cesium potassium yttrium bromide (Cs2KYBr6) in Fm-3m; evGW0@PBEsol; calculated minimum direct band gap 6.807 eV
MgFePdPt in Pmma, Pmma order with 100% unlike pairs; TM; electronic DOS in a window of about ±0.4 eV centered on the Fermi energy 0.570 states/eV per atom; electron spin polarization in an energy window around E_F -54.11 %; maximum local spin moment 3.125 μ_B
LiGaSe2 in P-4m2; PBEsol+D3(BJ); effective mass of electrons 0.16 m0
Cs2SeCl2Br4 in I4/mmm; HSE06; calculated E_g 2.89 eV